DFT results

## bare alpha-Al2O3 (0001), surface Al atom (bonded to 3 O, and to F of the adsorbate; 0.4 Å above the adsorbate-free surface's top heavy atom; one of 2 alike) beside reacted NF3 (split into NO (with O from the slab, with no bond to the surface) and 3 × F (on Al)), coverage 0.73 × 10¹⁴ cm⁻²
r2SCAN on r2SCAN+rVV10 geometries results
remark: other products may be lower
Bader effective charge of aluminum in the ground state: 2.49 e
Al Bader charge (core-hole state, incl. hole charge): 3.00 e
max–min spread in initial-state Al 2p3/2 chemical shifts among like atoms: 0.26 eV